unsupported 6-cation-layer HfO<sub>2</sub> (010) slab cleaved from the antipolar Pbca phase, 10.0 × 5.2 × 5.0 Å cell setting, +1.5% equibiaxial strain, adsorbate-free; r2SCAN+rVV10 (remark: not checked against measurements; it may have no barrier to the lower form; only metastable); surface energy γ (mean of both faces, relative to the equally strained crystal) 2.06 J m⁻²; total energy referenced to the zero-strain bulk monoclinic phase (space group P21/c) 600.9 meV per cation; relative energy (vs. this slab's lowest-energy structure found) 44 meV per cation; magnitude of the vacuum potential step across the slab 0.00 eV
a free-standing (100) film of 6 cation layers cut from antipolar orthorhombic (Pbca) Hf0.5Zr0.5O2, indexed on a 10.0 × 5.2 × 5.1 Å cell, Hf and Zr in alternate planes, with 1 × (O replaced by 2 Cl) on each face per 27 Å² cell; r2SCAN+rVV10 (remark: not checked against measurements); surface energy γ (mean of both faces, relative to the crystal and free HCl and H2O at 0 K) 1.22 J m⁻²; relative energy ΔE with the bulk m-phase (P21/c) and isolated HCl and H<sub>2</sub>O at 0 K as reference states 356.8 meV per cation; total energy of the corresponding bulk phase relative to the bulk m-phase (P21/c) 21.6 meV per cation; magnitude of the vacuum potential step across the slab 0.00 eV
a free-standing (100) film of 6 cation layers cut from antipolar orthorhombic (Pbca) ZrO2, indexed on a 10.1 × 5.3 × 5.1 Å cell, at -1.5% biaxial strain, bare; PBEsol on r2SCAN+rVV10 geometries (remark: not checked against measurements; it may have no barrier to the lower form; only metastable); surface energy γ (mean of both faces, relative to the equally strained crystal) 1.81 J m⁻²; total energy referenced to the zero-strain bulk monoclinic phase (space group P21/c) 542.1 meV per cation; magnitude of the vacuum potential step across the slab 0.00 eV